First-principles data

K2TlCl3 (space group No. 71), +1.5% equibiaxial strain in (100) by DSH -> calculated energy band gap 6.6 eV
CsZnP (space group No. 194) by DFT-LDA -> lowest zone-center optical phonon frequency (negative if imaginary) 43.50 cm⁻¹
Co3Al (space group No. 225) by hybrid DFT (HSE06) (remark: doubtful) -> volume per atom 12 Å3/atom
TiVSi2C4 (space group No. 6) by hybrid DFT (HSE06) -> calculated energy band gap 0.0 eV
ordered Cd0.5Hg0.25Zn0.25Se0.75S0.25 (space group No. 25), +2.4% (001) biaxial strain, out-of-plane dimension fixed by hybrid DFT (HSE06) -> calculated minimum direct band gap 1.059 eV, E_strain 10.46 meV per atom, mean biaxial stress (tension positive) 2.494 GPa
Rb2LuGaBrCl5 (space group No. 1) by DFT (r2SCAN) -> volume per atom 32 Å3/atom
CsAgI2 (space group P4/nmm) by DFT (PBEsol) -> hole effective mass (harmonic mean over directions) 0.590 m_0, elastic stiffness coefficient c11 20.40 GPa, elastic stiffness coefficient c12 20.91 GPa, elastic stiffness coefficient c13 6.76 GPa, elastic stiffness coefficient c33 27.49 GPa
SrFe2Sb2 (space group No. 164) by DFT (r2SCAN) (remark: doubtful) -> formation energy -0.2 eV/atom
Nb3Mo3Al2C4 (space group P3m1) by PET-MAD-S 1.6 (machine-learned potential) -> formation energy -0.3 eV/atom
ordered GaP0.25As0.75 (space group No. 156) by DFT (PBEsol) (remark: doubtful) -> lattice thermal conductivity κ_L along c at 300 K 24.04 W/mK
CaAgSeCl (space group R-3m) by SevenNet-0+D3(BJ) (machine-learned potential) -> volume per atom 24 Å3/atom
Sc2GaC (space group P63/mmc) by r2SCAN+SOC -> volume per atom 17 Å3/atom
MgCo3Mn6O16 (space group No. 156) by DFT (PBEsol) (remark: not the ground state) -> incompressibility 173 GPa
ZnVAlO4 (space group No. 74) by DFT (PBEsol) -> volume per atom 10 Å3/atom
ordered In0.5Ga0.5BN2 (space group No. 38), +3.6% axial strain along [010] at fixed cross-section by DFT (r2SCAN) -> mean distance to the closest neighbouring atom 1.744 Å, shortest B–neighbor distance in the first coordination shell 1.588 Å, largest B–ligand distance in the first coordination shell 1.888 Å
Ti2W2GeSi (space group P4mm) by MACE-MPA-0 (machine-learned potential) (remark: doubtful: the cell is unstable against strain in DFT) -> elastic stiffness coefficient c11 238.3 GPa, elastic stiffness coefficient c12 284.7 GPa, elastic stiffness coefficient c13 160.1 GPa, elastic stiffness coefficient c33 419.1 GPa, elastic stiffness coefficient c44 98.12 GPa